DFT results

According to rev-vdW-DF2, Al(CH3CH(CH2)CH3)3 adsorbed on Al-terminated θ-CuAl2(001) (remark: some starts fell apart, so it may be short-lived) has a nearest-neighbour distance from adsorbate Al to surface Al of 2.75 Å, a closest C(ads)–Al(surf) contact of 2.38 Å, a longest aluminum-carbon bond length in the adsorbate of 2.12 Å and a longest C–C bond in the adsorbed species of 1.55 Å.

According to rev-vdW-DF2, AlBrCl adsorbed on Al/Sc-terminated Al3Sc(111) has a nearest-neighbour distance from adsorbate Al to surface Al of 2.66 Å, a closest Al(ads)–Sc(surf) contact of 2.96 Å, a closest Br(ads)–Sc(surf) contact of 2.81 Å, a d_Al–Br of the adsorbed species of 2.42 Å and a d_Al–Cl of the adsorbed species of 2.12 Å.

At the rev-vdW-DF2 level, Al(CH3CH(CH2)CH3)2(CH3) adsorbed on Al-terminated Al3Ta(110) (remark: a bond is so stretched that an adsorbate may be little more than its pieces) shows a nearest-neighbour distance from adsorbate Al to surface Al of 2.62 Å, a closest Al(ads)–Ta(surf) contact of 2.76 Å, a closest C(ads)–Al(surf) contact of 2.11 Å, a longest aluminum-carbon bond length in the adsorbate of 2.18 Å and a longest C–C bond in the adsorbed species of 1.55 Å.

At the rev-vdW-DF2 level, Al(CH₃)₂F adsorbed on the Al-terminated Al₃Ti(110) surface (remark: some starts fell apart, so it may be short-lived) shows a nearest-neighbour distance from adsorbate Al to surface Al of 2.73 Å, a closest Al(ads)–Ti(surf) contact of 2.75 Å, a closest C(ads)–Al(surf) contact of 2.10 Å, a closest F(ads)–Al(surf) contact of 1.90 Å, a longest aluminum-carbon bond length in the adsorbate of 2.47 Å and a d_Al–F of the adsorbed species of 1.87 Å.

According to rev-vdW-DF2, Al(N(CH₃)₂)2I on Al-terminated γ-TiAl(110) has a nearest-neighbour distance from adsorbate Al to surface Al of 2.77 Å, a closest Al(ads)–Ti(surf) contact of 2.84 Å, a closest N(ads)–Al(surf) contact of 2.02 Å, a d_Al–N of the adsorbed species of 2.02 Å, a d_C–N of the adsorbed species of 1.48 Å and a d_Al–I of the adsorbed species of 2.65 Å.

According to rev-vdW-DF2, Al(C2H5)3 adsorbed on Al-terminated RuAl(100) precovered with 2.5 acac per nm² (1.61 nm² cell, acac: acetylacetonate) has a nearest-neighbour distance from adsorbate Al to surface Al of 2.62 Å, a closest Al(ads)–Ru(surf) contact of 2.71 Å, a closest C(ads)–Al(surf) contact of 2.21 Å, a longest aluminum-carbon bond length in the adsorbate of 2.21 Å and a C–C bond length in the adsorbate of 1.54 Å.